Calculated properties

- LaReSbBi (I4/mmm, No. 139): r2SCAN density of electronic states g(E) within roughly 0.2 eV on either side of the Fermi level 0.676 states/eV per atom
- Al2B3N2P3 (Cm), +1.5% uniaxial strain along [010]: LDA density of electronic states g(E) within roughly 0.2 eV on either side of the Fermi level 0.119 states/eV per atom, σ (uniaxial, tension positive) 4.509 GPa
- RuZr3Ni2Si3 (P3m1): PBEsol (remark: doubtful) density of electronic states g(E) within roughly 0.2 eV on either side of the Fermi level 0.245 states/eV per atom
- MgCdNF (P3m1, No. 156), using the MgZnNF cell parameters: PBEsol (remark: doubtful) density of electronic states g(E) within roughly 0.2 eV on either side of the Fermi level 0.117 states/eV per atom
- Cu3Cd (Pmmm): RPBE density of electronic states g(E) within roughly 0.2 eV on either side of the Fermi level 0.297 states/eV per atom, ⟨vF⟩ 10.70 10⁵ m/s
- IrPd3Si4 (Pm, No. 6), at 8 gigapascals: PBE density of electronic states g(E) within roughly 0.2 eV on either side of the Fermi level 0.226 states/eV per atom
- CsLaTi2S6 (P-6m2), at 4.5 GPa: PBEsol density of electronic states g(E) within roughly 0.2 eV on either side of the Fermi level 0.288 states/eV per atom
- face-centered cubic gold: PBEsol density of electronic states g(E) within roughly 0.2 eV on either side of the Fermi level 0.284 states/eV per atom, ⟨vF⟩ 13.38 10⁵ m/s, GH 23.78 GPa, isotropic Young's modulus in the Voigt–Reuss–Hill (VRH) scheme 68.25 GPa, elastic stiffness constant C11 193.0 GPa, elastic stiffness constant C12 166.5 GPa [measured: shear modulus 28 GPa (fcc, 293 K), Young's modulus 74.5 GPa (fcc), C11 190 GPa, C12 157 GPa (single crystal, 298 K, adiabatic)]
- B2 CoGa (Pm-3m, No. 221): PBEsol density of electronic states g(E) within roughly 0.2 eV on either side of the Fermi level 0.591 states/eV per atom
- TiTaNbC3 (P3m1, No. 156): LDA density of electronic states g(E) within roughly 0.2 eV on either side of the Fermi level 0.309 states/eV per atom
- Li2NbOsO6 (R3), -1.2% biaxial strain in the (0001) plane: LDA density of electronic states g(E) within roughly 0.2 eV on either side of the Fermi level 0.595 states/eV per atom, energy difference ΔE with respect to the unstrained lattice 2.285 meV per atom, mean in-plane stress (negative in compression) -2.699 GPa
- RuAg (R-3m): LDA density of electronic states g(E) within roughly 0.2 eV on either side of the Fermi level 1.259 states/eV per atom, ⟨vF⟩ 3.797 10⁵ m/s, highest spin moment of any atom 0.000 Bohr magnetons
- HfWN2 (P-6m2), +4.5% biaxial strain in the (0001) plane, other dimensions held: optB88-vdW density of electronic states g(E) within roughly 0.2 eV on either side of the Fermi level 0.338 states/eV per atom, ⟨vF⟩ 2.678 10⁵ m/s, energy difference ΔE with respect to the unstrained lattice 90.99 meV per atom, mean in-plane stress (negative in compression) 26.59 GPa
- Ru2Br3I3 (Amm2), -1.2% biaxial strain in the (100) plane: PBE+D3(BJ) density of electronic states g(E) within roughly 0.2 eV on either side of the Fermi level 0.768 states/eV per atom, energy difference ΔE with respect to the unstrained lattice 0.962 meV per atom, mean in-plane stress (negative in compression) -0.440 GPa
- HfWMo2N4 (P3m1, No. 156): PBEsol density of electronic states g(E) within roughly 0.2 eV on either side of the Fermi level 0.357 states/eV per atom
- GaAs (P63/mmc): PBE density of electronic states g(E) within roughly 0.2 eV on either side of the Fermi level 0.416 states/eV per atom
- titanium arsenide (TiAs) (Fm-3m, No. 225), using the ZrAs cell parameters: r2SCAN density of electronic states g(E) within roughly 0.2 eV on either side of the Fermi level 1.016 states/eV per atom, ⟨vF⟩ 3.656 10⁵ m/s
- Ni2AlSb (Pmn21): PBE density of electronic states g(E) within roughly 0.2 eV on either side of the Fermi level 0.366 states/eV per atom
- ZrVMn (Imma, No. 74): PBEsol density of electronic states g(E) within roughly 0.2 eV on either side of the Fermi level 0.828 states/eV per atom
- NaLiV2Se4 (P2/m, No. 10): PW91 density of electronic states g(E) within roughly 0.2 eV on either side of the Fermi level 0.924 states/eV per atom, spin polarization around the Fermi energy 99.98 %, highest spin moment of any atom 2.171 Bohr magnetons
- Fe3CoB4 (Pm, No. 6), +1% [001] uniaxial strain: PBE density of electronic states g(E) within roughly 0.2 eV on either side of the Fermi level 0.683 states/eV per atom, spin polarization around the Fermi energy -69.86 %, highest spin moment of any atom 1.330 Bohr magnetons, energy difference ΔE with respect to the unstrained lattice 0.533 meV per atom, σ (uniaxial, tension positive) 2.292 GPa
- gamma-TiCu, at 3 gigapascals: PBEsol density of electronic states g(E) within roughly 0.2 eV on either side of the Fermi level 0.589 states/eV per atom, ⟨vF⟩ 4.011 10⁵ m/s
- Li2HfCoP2 (P-4m2, No. 115): PBE density of electronic states g(E) within roughly 0.2 eV on either side of the Fermi level 0.342 states/eV per atom, spin polarization around the Fermi energy -63.77 %, highest spin moment of any atom 1.069 Bohr magnetons
- La2Bi (I4/mmm, No. 139): PBEsol density of electronic states g(E) within roughly 0.2 eV on either side of the Fermi level 1.341 states/eV per atom